According to HSE, As on In's site in InAl3As4 (P-43m) has a no-phonon line energy for hole trapping by the defect in charge state 0 of 1.12 eV, a Franck-Condon shift dFC for capture of a hole by a center of charge 0 of 0.15 eV, an average phonon energy for hole capture in charge state 0 of 35 meV, a lower bound on the electron–phonon coupling strength (Huang–Rhys S) for hole capture at defect charge 0 of 4.2, a crossing-point barrier for nonradiative multiphonon hole capture by the center in charge state 0 of 1.64 eV and a free-to-bound emission peak (radiative hole capture, initial q = 0) of 0.98 eV.